Computed values

MoN (P63/mmc), Ga at the Mo position (Ga_Mo) (site 1 of 2), 1/16 substitution by PBEsol -> mean density of states in a window of roughly ±0.4 eV centred on E_F 0.388 states/eV per atom
V3MnO8 (C2) by PBEsol (remark: not the ground state) -> length of lattice vector a 8.143 angstrom, unit-cell edge length b 8.143 angstrom, c-axis lattice parameter 8.287 angstrom
(010) MnSbSe2Br surface (Pnma), film thickness 7.9 Å by HISS (remark: not the ground state) -> computed band gap E_g 2.64 eV
Ta2Te3 (P21/m), sheet, 2L by rVV10 -> cleavage energy E_cl 0.48 J m⁻²
(001) beta-LiAlH4 surface, film thickness 5.2 Å by rev-vdW-DF2 -> computed lowest direct band-gap energy E_dir 4.826 eV
Cs4AcY3Te8 (C2/m) by HSE06 -> computed band gap E_g 2.17 eV
(001) BaAg2GeS4 surface (I222), film thickness 11.9 Å by HSE06 -> E_vac − E_CBM 3.38 eV
Ti2HgCl4 (P-1), Se at the Cl position (Se_Cl) (site 2 of 2), 1/16 substitution by LDA (remark: doubtful: a missing or small moment may come from starting with too little spin, or none) -> total spin moment m_s of the cell 0.000 μ_B, largest local spin magnetic moment μ_spin 0.000 μ_B
Sc6As5Te (C2/m), neutral Te on the As site (Te_As) (site 1 of 3), 36 atoms/cell by r2SCAN (remark: doubtful: the average over energy may be far from the value at the Fermi level itself, and can even change the other way) -> mean density of states in a window of roughly ±0.4 eV centred on E_F 0.259 states/eV per atom
(001) K2NaNbSe4 surface (I-42m), film thickness 10.9 Å by HISS -> ionization potential 6.10 eV
ZrSnSe4 (Imm2) by r2SCAN (remark: doubtful: it includes the strain energy of another functional's geometry) -> formation energy from the elements -0.94 eV per atom
Cs2Po5 (C2/m), (001) surface, 5.3 Å film by HSE06 (remark: doubtful: it includes the strain energy of another functional's geometry) -> surface energy 0.13 J m⁻²
Ba2LaO3 (Immm) by rev-vdW-DF2 -> mean density of states in a window of roughly ±0.2 eV centred on E_F 0.276 states/eV per atom
BaMnWO6 (P312), neutral O-site vacancy (V_O), 27-atom supercell, elemental reference states by HSE06 -> ΔE_f 1.69 eV
(0001) Fe9PtPd2 surface (P-3m1), film thickness 12.7 Å by r2SCAN -> mean density of states in a window of roughly ±0.2 eV centred on E_F 1.025 states/eV per atom, spin polarization around the Fermi energy -71.80 %, largest local spin magnetic moment μ_spin 3.060 μ_B
ordered CdS0.75Se0.25 (Pmn21) by HSE06 -> computed band gap E_g 2.00 eV